{"formula": "Hf4NbC5", "sg": "I4/m, tetragonal", "case": "W at the Nb position (WNb), 1 out of 4", "xc": "r2SCAN+SOC", "near-Fermi-level density of states (DOS, window half-width ≈ 0.4 eV) [states/eV per atom]": 0.219}
{"formula": "IrZnGa", "sg": "P-62m", "case": "(10-10) surface, 8.2 Å film", "xc": "r2SCAN", "average nearest-neighbor distance [Å]": 2.542, "extent of the slab's atomic coordinates along the surface normal [Å]": 6.195, "minimum interatomic distance [Å]": 2.477}
{"formula": "GeBi4STe6", "sg": "P-3m1, trigonal", "case": "Sb at the Bi position (SbBi) (next to 6 Te), 1 out of 12", "xc": "vdW-DF3-opt1", "remark": "doubtful: it includes the strain energy of another functional's geometry", "substitution energy [eV]": 0.24}
{"formula": "Ba2HgSbBi", "sg": "Cmc21, orthorhombic", "case": "S at the Sb position (SSb), 1 out of 6", "xc": "r2SCAN+rVV10", "remark": "doubtful: it includes the strain energy of another functional's geometry", "substitution energy [eV]": -1.69}
{"formula": "Cu3NiTe4", "sg": "P-43m, cubic", "xc": "MACE-MPA-0 (machine-learned potential)", "E_form [eV/atom]": -0.08}
{"formula": "Cu2ZnIn2Se4S", "sg": "Cm, monoclinic", "xc": "r2SCAN", "crystallographic density D_x [g/cm3]": 5.438, "average nearest-neighbor distance [Å]": 2.410, "a-axis lattice constant [Å]": 21.08, "unit cell dimension b [Å]": 4.060, "unit-cell parameter c [Å]": 5.706, "β (conventional cell) [degrees]": 105.7}
{"formula": "WMo2AlN4", "sg": "P3m1", "xc": "MACE-MPA-0 (machine-learned potential)", "E_form [eV/atom]": -0.45}
{"formula": "TlGaSe2(100) surface", "sg": "I4/mcm, tetragonal", "case": "15.9 Å thick film", "xc": "PBEsol", "surface energy [J/m2]": 0.20}
{"formula": "Nb4Ru5Co", "sg": "C2/m", "xc": "GAM", "near-Fermi-level density of states (DOS, window half-width ≈ 0.4 eV) [states/eV per atom]": 0.705}
{"formula": "CaCu2GeSe4(100) surface", "sg": "I-42m, tetragonal", "case": "12.2 Å thick film", "xc": "PBEsol", "surface energy [J/m2]": 0.64}
{"formula": "Ca2RhPdN", "sg": "P4/mmm", "case": "neutral Pd-on-Ca antisite, 40-atom cell, from the pure elements", "xc": "r2SCAN", "formation energy E_f [eV]": 2.41}
{"formula": "SrPdP", "sg": "P213, cubic", "xc": "HSE06", "computed E_gap [eV]": 0.00}
{"formula": "ScNbSi", "sg": "P4/nmm", "case": "neutral Nb-on-Sc antisite, 24-atom cell", "xc": "r2SCAN", "remark": "doubtful: the average over energy may be far from the value at the Fermi level itself, and can even change the other way", "near-Fermi-level density of states (DOS, window half-width ≈ 0.4 eV) [states/eV per atom]": 0.672}
{"formula": "zircon-type ScVO4(110) surface", "case": "4.8 Å thick film", "xc": "vdW-DF3-opt2", "remark": "doubtful: it includes the strain energy of another functional's geometry", "surface energy [J/m2]": 0.92}
{"formula": "wolframite-type GaTaO4", "case": "Al at the Ta position (AlTa), 1 out of 4", "xc": "r2SCAN-L", "total magnetization of the cell [Bohr magnetons]": 2, "maximum spin magnetic moment on a single atom [Bohr magnetons]": 0.577}
{"formula": "Zn2WMoN4", "sg": "P-6m2, hexagonal", "xc": "TM", "remark": "doubtful: the gap is so narrow that the bands may be inverted", "conduction-band effective mass [m_e]": 0.50}
{"formula": "Cu5Sb", "sg": "C2/m, monoclinic", "case": "Pb at the Sb position (PbSb), 1 out of 6", "xc": "r2SCAN", "near-Fermi-level density of states (DOS, window half-width ≈ 0.4 eV) [states/eV per atom]": 0.263}
{"formula": "Ta7Ir", "sg": "Pm-3", "case": "neutral Ir vacancy, 32-atom cell, Ta-rich", "xc": "AM05", "remark": "doubtful: it includes the strain energy of another functional's geometry", "formation energy E_f [eV]": 4.32}
{"formula": "Zr4N4TeSe", "sg": "C2/m, monoclinic", "xc": "PET-OMAD-S (machine-learned potential)", "G_H [GPa]": 70.87, "Young's modulus (Voigt–Reuss–Hill average) [GPa]": 183.0, "maximum phonon frequency at Γ (simulation cell) [cm⁻¹]": 649.7, "ΔE_mix vs. P63/mmc Zr2N2Se and P63/mmc Zr2N2Te [meV atom⁻¹]": 15.40, "Poisson's ratio ν_H in the Hill approximation": 0.291, "polycrystalline longitudinal sound velocity [km/s]": 6.011}
{"formula": "PbZnSeTe", "sg": "P3m1", "case": "sheet, 3 layers", "xc": "r2SCAN+rVV10", "remark": "doubtful", "valence band maximum below the vacuum level [eV]": 5.30}
{"formula": "Mg6LaCu2", "sg": "P4/mmm, tetragonal", "case": "Au at the Mg position (AuMg) (site 2 of 3), 1 out of 24", "xc": "BLYP", "near-Fermi-level density of states (DOS, window half-width ≈ 0.4 eV) [states/eV per atom]": 0.545}
{"formula": "YCu3P2(11-20) surface", "sg": "P-3m1, trigonal", "case": "3.9 Å thick film", "xc": "r2SCAN+rVV10", "computed E_gap [eV]": 0.41}
{"formula": "Sc4Rh7Ge6", "sg": "Im-3m, cubic", "case": "Hf at the Sc position (HfSc), 1 out of 8", "xc": "r2SCAN+D3(BJ)+SOC", "substitution energy [eV]": 0.39}
{"formula": "cubic perovskite SrFeO3", "case": "La at the Sr position (LaSr), 1 out of 7", "xc": "r2SCAN", "remark": "doubtful", "substitution energy [eV]": -2.82}